Simulation summary

Q: What does detailed balance with unit sticking on r2SCAN+rVV10//rev-vdW-DF2 give for C2H2 adsorbed on Si-terminated t-WSi2(112) (remark: the same calculation in rev-vdW-DF2 missed its lab check on binding energies)?
A: The base-10 logarithm of the desorption rate constant in s⁻¹ at 200 °C is -9.2, the base-10 logarithm of the desorption rate constant in s⁻¹ at 300 °C is -4.6 and the base-10 logarithm of the desorption rate constant in s⁻¹ at 400 °C is -1.3.

Task: estimate the detailed balance with unit sticking on RPBE//rev-vdW-DF2 result for (CH3)3CNH2 adsorbed on the Mo (321) facet (remark: the same calculation in rev-vdW-DF2 missed its lab check on binding energies).
Answer: base-10 logarithm of the desorption rate constant in s⁻¹ at 200 °C 11.6, base-10 logarithm of the desorption rate constant in s⁻¹ at 300 °C 12.6 and base-10 logarithm of the desorption rate constant in s⁻¹ at 400 °C 13.3

Q: What does detailed balance with unit sticking on r2SCAN+rVV10//rev-vdW-DF2 give for Rh(111) with adsorbed cyclo-CH2CH2CH2CH2CH2CH2CH2CH2 (remark: the same calculation in rev-vdW-DF2 missed its lab check on binding energies; the slab's lower magnetic state isn't used)?
A: The base-10 logarithm of the desorption rate constant in s⁻¹ at 200 °C is 4.5, the base-10 logarithm of the desorption rate constant in s⁻¹ at 300 °C is 6.6 and the base-10 logarithm of the desorption rate constant in s⁻¹ at 400 °C is 8.0.

Task: estimate the detailed balance with unit sticking on r2SCAN+rVV10//rev-vdW-DF2 result for SiH3N(CH3)2 on the Si-terminated (110) surface of Mo5Si3 (remark: the same calculation in rev-vdW-DF2 missed its lab check on binding energies; some starts fell apart, so it may be short-lived).
Answer: base-10 logarithm of the desorption rate constant in s⁻¹ at 200 °C 0.4, base-10 logarithm of the desorption rate constant in s⁻¹ at 300 °C 3.3 and base-10 logarithm of the desorption rate constant in s⁻¹ at 400 °C 5.4

Q: What does detailed balance with unit sticking on r2SCAN+rVV10//rev-vdW-DF2 give for CpH adsorbed on Al-terminated θ-CuAl2(001) (remark: the same calculation in rev-vdW-DF2 missed its lab check on binding energies)?
A: The base-10 logarithm of the desorption rate constant in s⁻¹ at 200 °C is 0.1, the base-10 logarithm of the desorption rate constant in s⁻¹ at 300 °C is 3.2 and the base-10 logarithm of the desorption rate constant in s⁻¹ at 400 °C is 5.3.

Q: What does detailed balance with unit sticking on r2SCAN+rVV10//rev-vdW-DF2 give for BH2F adsorbed on the W (110) facet (remark: the same calculation in rev-vdW-DF2 missed its lab check on binding energies)?
A: The base-10 logarithm of the desorption rate constant in s⁻¹ at 200 °C is -9.9, the base-10 logarithm of the desorption rate constant in s⁻¹ at 300 °C is -5.2 and the base-10 logarithm of the desorption rate constant in s⁻¹ at 400 °C is -2.0.

Task: estimate the detailed balance with unit sticking on r2SCAN+rVV10//rev-vdW-DF2 result for CH3CH2CH2CH3 adsorbed on the Ru (10-11) facet (remark: the same calculation in rev-vdW-DF2 missed its lab check on binding energies).
Answer: base-10 logarithm of the desorption rate constant in s⁻¹ at 200 °C 7.7, base-10 logarithm of the desorption rate constant in s⁻¹ at 300 °C 9.0 and base-10 logarithm of the desorption rate constant in s⁻¹ at 400 °C 10.0

Task: estimate the detailed balance with unit sticking on r2SCAN+rVV10//rev-vdW-DF2 result for CH3CH(CH3)NCCH2 adsorbed on NiAl(110) exposing both Al and Ni atoms (remark: the same calculation in rev-vdW-DF2 missed its lab check on binding energies).
Answer: base-10 logarithm of the desorption rate constant in s⁻¹ at 200 °C -2.8, base-10 logarithm of the desorption rate constant in s⁻¹ at 300 °C 1.0 and base-10 logarithm of the desorption rate constant in s⁻¹ at 400 °C 3.7

Task: estimate the detailed balance with unit sticking on r2SCAN+rVV10//rev-vdW-DF2 result for O2* on the Si-terminated RhSi(011) surface (MnP structure type, axes b < a < c) (remark: the same calculation in rev-vdW-DF2 missed its lab check on binding energies).
Answer: base-10 logarithm of the desorption rate constant in s⁻¹ at 200 °C -5.2, base-10 logarithm of the desorption rate constant in s⁻¹ at 300 °C -1.5 and base-10 logarithm of the desorption rate constant in s⁻¹ at 400 °C 1.1

Q: What does detailed balance with unit sticking on rev-vdW-DF2 give for CH3F adsorbed on the Ir (211) facet (remark: this method missed its lab check on binding energies)?
A: The base-10 logarithm of the desorption rate constant in s⁻¹ at 200 °C is 11.5, the base-10 logarithm of the desorption rate constant in s⁻¹ at 300 °C is 11.9 and the base-10 logarithm of the desorption rate constant in s⁻¹ at 400 °C is 12.2.

Q: What does detailed balance with unit sticking on RPBE//rev-vdW-DF2 give for SiH2Cl2 adsorbed on CoSi(100) exposing both Co and Si atoms (remark: the same calculation in rev-vdW-DF2 missed its lab check on binding energies; some starts fell apart, so it may be short-lived)?
A: The base-10 logarithm of the desorption rate constant in s⁻¹ at 200 °C is 9.8, the base-10 logarithm of the desorption rate constant in s⁻¹ at 300 °C is 11.0 and the base-10 logarithm of the desorption rate constant in s⁻¹ at 400 °C is 11.8.

Q: What does detailed balance with unit sticking on optB88-vdW//rev-vdW-DF2 give for Al(CH3)ClF adsorbed on IrAl(110) exposing both Al and Ir atoms (remark: the same calculation in rev-vdW-DF2 missed its lab check on binding energies)?
A: The base-10 logarithm of the desorption rate constant in s⁻¹ at 200 °C is -3.6, the base-10 logarithm of the desorption rate constant in s⁻¹ at 300 °C is 0.1 and the base-10 logarithm of the desorption rate constant in s⁻¹ at 400 °C is 2.7.

Q: What does detailed balance with unit sticking on rev-vdW-DF2 give for SiF4 on Ni-terminated δ-Ni2Si(100), axes b < a < c (remark: this method missed its lab check on binding energies)?
A: The base-10 logarithm of the desorption rate constant in s⁻¹ at 200 °C is 12.6, the base-10 logarithm of the desorption rate constant in s⁻¹ at 300 °C is 12.9 and the base-10 logarithm of the desorption rate constant in s⁻¹ at 400 °C is 13.0.

Task: estimate the detailed balance with unit sticking on optB88-vdW//rev-vdW-DF2 result for C2H2 adsorbed on Al-terminated γ-TiAl(110) (remark: the same calculation in rev-vdW-DF2 missed its lab check on binding energies).
Answer: base-10 logarithm of the desorption rate constant in s⁻¹ at 200 °C -10.3, base-10 logarithm of the desorption rate constant in s⁻¹ at 300 °C -5.6 and base-10 logarithm of the desorption rate constant in s⁻¹ at 400 °C -2.2

Q: What does detailed balance with unit sticking on r2SCAN+rVV10//rev-vdW-DF2 give for a CO surface species on ScSi(010) with Sc and Si in the topmost layer (axis lengths c < a < b) (remark: the same calculation in rev-vdW-DF2 missed its lab check on binding energies; the program warned about an electronic state)?
A: The base-10 logarithm of the desorption rate constant in s⁻¹ at 200 °C is -1.8, the base-10 logarithm of the desorption rate constant in s⁻¹ at 300 °C is 1.3 and the base-10 logarithm of the desorption rate constant in s⁻¹ at 400 °C is 3.5.

Q: What does detailed balance with unit sticking on RPBE//rev-vdW-DF2 give for CH3NCH2 adsorbed on Si-terminated HfSi(210) (axes b < c < a) (remark: the same calculation in rev-vdW-DF2 missed its lab check on binding energies)?
A: The base-10 logarithm of the desorption rate constant in s⁻¹ at 200 °C is 11.8, the base-10 logarithm of the desorption rate constant in s⁻¹ at 300 °C is 12.8 and the base-10 logarithm of the desorption rate constant in s⁻¹ at 400 °C is 13.5.

Q: What does detailed balance with unit sticking on rev-vdW-DF2 give for atomic Cl adsorbed on Mo/Si-terminated tetragonal MoSi2(110) (remark: this method missed its lab check on binding energies)?
A: The base-10 logarithm of the desorption rate constant in s⁻¹ at 200 °C is -25.3, the base-10 logarithm of the desorption rate constant in s⁻¹ at 300 °C is -18.4 and the base-10 logarithm of the desorption rate constant in s⁻¹ at 400 °C is -13.6.

Q: What does detailed balance with unit sticking on rev-vdW-DF2 give for SiHI3 on the Si-terminated (111) surface of CoSi2 (remark: this method missed its lab check on binding energies)?
A: The base-10 logarithm of the desorption rate constant in s⁻¹ at 200 °C is 10.9, the base-10 logarithm of the desorption rate constant in s⁻¹ at 300 °C is 12.0 and the base-10 logarithm of the desorption rate constant in s⁻¹ at 400 °C is 12.7.

Q: What does detailed balance with unit sticking on optB88-vdW//rev-vdW-DF2 give for BHCl2 adsorbed on Cu(111) (remark: the same calculation in rev-vdW-DF2 missed its lab check on binding energies)?
A: The base-10 logarithm of the desorption rate constant in s⁻¹ at 200 °C is 10.3, the base-10 logarithm of the desorption rate constant in s⁻¹ at 300 °C is 11.4 and the base-10 logarithm of the desorption rate constant in s⁻¹ at 400 °C is 12.0.

Q: What does detailed balance with unit sticking on optB88-vdW//rev-vdW-DF2 give for AlBr adsorbed on Al3Sc(111) exposing both Al and Sc atoms (remark: the same calculation in rev-vdW-DF2 missed its lab check on binding energies)?
A: The base-10 logarithm of the desorption rate constant in s⁻¹ at 200 °C is -4.4, the base-10 logarithm of the desorption rate constant in s⁻¹ at 300 °C is -0.9 and the base-10 logarithm of the desorption rate constant in s⁻¹ at 400 °C is 1.6.

Q: What does detailed balance with unit sticking on optB88-vdW//rev-vdW-DF2 give for CH4 adsorbed on the Ni (111) facet (remark: the same calculation in rev-vdW-DF2 missed its lab check on binding energies)?
A: The base-10 logarithm of the desorption rate constant in s⁻¹ at 200 °C is 11.0, the base-10 logarithm of the desorption rate constant in s⁻¹ at 300 °C is 11.1 and the base-10 logarithm of the desorption rate constant in s⁻¹ at 400 °C is 11.2.

Q: What does detailed balance with unit sticking on optB88-vdW//rev-vdW-DF2 give for SiBr2I2/C54-TiSi2(111) (Si-terminated) (remark: the same calculation in rev-vdW-DF2 missed its lab check on binding energies)?
A: The base-10 logarithm of the desorption rate constant in s⁻¹ at 200 °C is 10.0, the base-10 logarithm of the desorption rate constant in s⁻¹ at 300 °C is 11.2 and the base-10 logarithm of the desorption rate constant in s⁻¹ at 400 °C is 12.1.

Q: What does detailed balance with unit sticking on rev-vdW-DF2 give for cyclo[CH(SiH3)CHCHCHCH] adsorbed on Si-terminated IrSi(011) (axes b < a < c) (remark: this method missed its lab check on binding energies; some starts fell apart, so it may be short-lived)?
A: The base-10 logarithm of the desorption rate constant in s⁻¹ at 200 °C is 1.3, the base-10 logarithm of the desorption rate constant in s⁻¹ at 300 °C is 4.3 and the base-10 logarithm of the desorption rate constant in s⁻¹ at 400 °C is 6.4.

Q: What does detailed balance with unit sticking on rev-vdW-DF2 give for CH3Br adsorbed on Si-terminated TiSi(210) (axes b < c < a) (remark: this method missed its lab check on binding energies)?
A: The base-10 logarithm of the desorption rate constant in s⁻¹ at 200 °C is 7.3, the base-10 logarithm of the desorption rate constant in s⁻¹ at 300 °C is 8.6 and the base-10 logarithm of the desorption rate constant in s⁻¹ at 400 °C is 9.5.

Q: What does detailed balance with unit sticking on optB88-vdW//rev-vdW-DF2 give for adsorbed SiH3N(C(CH3)(NCH3))(CH3) on the Si-terminated NiSi2(111) surface (remark: the same calculation in rev-vdW-DF2 missed its lab check on binding energies)?
A: The base-10 logarithm of the desorption rate constant in s⁻¹ at 200 °C is 7.3, the base-10 logarithm of the desorption rate constant in s⁻¹ at 300 °C is 9.3 and the base-10 logarithm of the desorption rate constant in s⁻¹ at 400 °C is 10.7.

Q: What does detailed balance with unit sticking on rev-vdW-DF2 give for SiCl3CH2CHCH2 on the Si-terminated PtSi(011) surface (axes b < a < c) (remark: this method missed its lab check on binding energies)?
A: The base-10 logarithm of the desorption rate constant in s⁻¹ at 200 °C is 1.0, the base-10 logarithm of the desorption rate constant in s⁻¹ at 300 °C is 4.2 and the base-10 logarithm of the desorption rate constant in s⁻¹ at 400 °C is 6.4.

Q: What does detailed balance with unit sticking on r2SCAN+rVV10//rev-vdW-DF2 give for dmbd adsorbed on Ru/Si-terminated CsCl-type RuSi(110) (dmbd: 2,3-dimethylbutadiene) (remark: the same calculation in rev-vdW-DF2 missed its lab check on binding energies)?
A: The base-10 logarithm of the desorption rate constant in s⁻¹ at 200 °C is 2.1, the base-10 logarithm of the desorption rate constant in s⁻¹ at 300 °C is 5.0 and the base-10 logarithm of the desorption rate constant in s⁻¹ at 400 °C is 7.0.

Task: estimate the detailed balance with unit sticking on r2SCAN+rVV10//rev-vdW-DF2 result for HF adsorbed on Ti5Si3(0001) exposing both Si and Ti atoms (remark: the same calculation in rev-vdW-DF2 missed its lab check on binding energies; run without spin, with rev-vdW-DF2's change with spin added; the program warned about an electronic state).
Answer: base-10 logarithm of the desorption rate constant in s⁻¹ at 200 °C 8.2, base-10 logarithm of the desorption rate constant in s⁻¹ at 300 °C 9.3 and base-10 logarithm of the desorption rate constant in s⁻¹ at 400 °C 10.1

Task: estimate the detailed balance with unit sticking on r2SCAN+rVV10//rev-vdW-DF2 result for CH3CCH on the Si-terminated (10-12) surface of NbSi2 (remark: the same calculation in rev-vdW-DF2 missed its lab check on binding energies).
Answer: base-10 logarithm of the desorption rate constant in s⁻¹ at 200 °C -11.5, base-10 logarithm of the desorption rate constant in s⁻¹ at 300 °C -6.5 and base-10 logarithm of the desorption rate constant in s⁻¹ at 400 °C -2.9